ScHf₂TaC₄ (P2/m) | PBEsol | N(E) within ~0.2 eV of E_F 0.155 states/eV per atom
SnCd4S3Se2 (R3m) | r²SCAN | electron effective mass 0.21 m0
UGa₃ (Pm3̄m) | HISS | N(E) within ~0.4 eV of E_F 0.276 states/eV per atom | largest single-site spin moment (m_max) 2.407 Bohr magnetons; vs measured: ordered moment = 0.82 μB (AuCu3 type, for U)
CoPtCu₅ (R3m), at the lattice parameters of CoPtNi₅ | PBEsol | net magnetization 0.2 μB/atom